Computed values

[harmonic transition-state theory on optB88-vdW//rev-vdW-DF2] dissociation of adsorbed H₂O into OH* and H* on Ru(101̄5) bearing 1.2 2,3-dimethyl-1,3-butadiene per nm², 1.69 nm² cell, dmbd: 2,3-dimethylbutadiene (remark: the same calculation in rev-vdW-DF2 missed its lab check on clean surfaces' barriers; any barrier to entering the layer is left out): log10 of the reaction probability per collision from the gas (300 °C, if the layer doesn't block it) = 0.0